Computed values

| Formula | Space group | Theory | Result |
|---|---|---|---|
| Hf4NbGa3 | No. 140 | r2SCAN | magnetization M 0.18 μB/atom |
| Mg2Ag8Zn | Imm2 | r2SCAN | electronic density of states at the Fermi level N(EF) 0.31 per eV per atom |
| K2RhCl6 | No. 225 | r²SCAN+rVV10 | formation energy -1.50 eV atom⁻¹ |
| RbBaCoH6 | F-43m | r²SCAN + SOC | electronic band gap at the r2SCAN+SOC level 2.23 eV |
| TiNiRhPd | No. 47 | r2SCAN | imaginary dielectric function ε2 (interband only) at 0.5 eV 20; imaginary dielectric function ε2 (interband only) at 0.75 eV 23; imaginary dielectric function ε2 (interband only) at 1 eV 27; imaginary dielectric function ε2 (interband only) at 1.25 eV 31; imaginary dielectric function ε2 (interband only) at 1.5 eV 40; imaginary dielectric function ε2 (interband only) at 2 eV 54 |
| RbVO2(IO3)2 | No. 2 | r2SCAN | energy separation between the two highest valence bands 0.03 eV |
| Y2MgTiN | No. 123 | r2SCAN | imaginary dielectric function ε2 (interband only) at 0.5 eV 35; imaginary dielectric function ε2 (interband only) at 0.75 eV 21; imaginary dielectric function ε2 (interband only) at 1 eV 20; imaginary dielectric function ε2 (interband only) at 1.25 eV 18; imaginary dielectric function ε2 (interband only) at 1.5 eV 15; imaginary dielectric function ε2 (interband only) at 2 eV 15 |
| Cs3BeBr5 | No. 140 | r²SCAN+rVV10 | ∂Eg/∂p 212 meV/GPa; calculated band-gap deformation potential dE_g/d ln V -3.23 eV; calculated V(∂Eg^dir/∂V) -3.05 eV; B 15.2 GPa |
| y-Y2Si2O7 | - | HSE06 | calculated electronic band gap 7.07 eV |
| YPS4 | C2/m | r²SCAN+rVV10 | hole DOS effective mass 3.3 m₀; 300 K effective density of valence-band states NV 1.5e+20 cm^-3; energy separation between the two highest valence bands 0.31 eV |
| CuAu6In3 | No. 148 | r2SCAN | Cu 3d PDOS per atom integrated over occupied states 9.8; barycentre of the filled part of the Cu 3d band referenced to the Fermi energy -2.52 eV; Au 5d PDOS per atom integrated over occupied states 9.7; barycentre of the filled part of the Au 5d band referenced to the Fermi energy -4.78 eV; In 5s PDOS per atom integrated over occupied states 1.3; barycentre of the filled part of the In 5s band referenced to the Fermi energy -5.76 eV |
| La2YIn3 | No. 123 | r2SCAN | avg. Bader vol. (La) 26.4 Å3; avg. Bader vol. (Y) 18.6 Å3; avg. Bader vol. (In) 35.1 Å3 |
| ScMnSi2 | No. 55 | r2SCAN | avg. Bader charge (Sc) 1.52 e; avg. Bader charge (Mn) 0.05 e; avg. Bader charge (Si) -0.78 e |
| TlAlV2O8 | C2/m | r2SCAN | V 3d PDOS per atom integrated over occupied states 2.9; V 3d-band center vs. VBM (occupied states) -3.15 eV; O 2p PDOS per atom integrated over occupied states 4.8; O 2p-band center vs. VBM (occupied states) -2.32 eV |
| Ba3CaTe2O9 | No. 164 | r2SCAN | avg. Bader charge (Ba) 1.61 e; avg. Bader charge (Ca) 1.58 e; avg. Bader charge (Te) 2.78 e; avg. Bader charge (O) -1.33 e |
| Ba2BiCoO5 | No. 36 | r²SCAN+U shifted to the HSE06 gap | calculated excess of the optical onset over the energy gap 0.00 eV; optical absorption edge at 10 μm⁻¹ (direct transitions only) 2.65 eV; optical absorption coefficient for vertical transitions at a wavelength of 589 nm 0.00 per μm; theoretical maximum power conversion efficiency of a 0.5 μm thick solar cell from direct absorption 9.7 % |